According to DFT-PBEsol, NbMo2N in P4/nmm has a phonon-limited electrical resistivity at 300 K in the lowest-resistivity direction of 9.29 uOhm cm, a ratio of the resistivity along the least conductive direction to that along the most conductive of 3.47 and a ρ(300 K) for 8 nm × 8 nm wire of 22.6 uOhm cm.

At the DFT-PBEsol level, BaCo2In6Ga3 in P6/mmm shows a phonon-limited electrical resistivity at 300 K in the lowest-resistivity direction of 16.09 uOhm cm, a ratio of the resistivity along the least conductive direction to that along the most conductive of 1.44, a ρ_ph(77 K) from Ziman's resistivity formula of 3.74 uOhm cm, a relative temperature coefficient of the electron-phonon resistivity, d(ln ρ)/dT, at 300 K of 0.352 % per K, a Drude transport lifetime τ_tr at T = 300 K of 26.8 fs and a DFT-PBEsol intraband plasma frequency of 3.01 eV.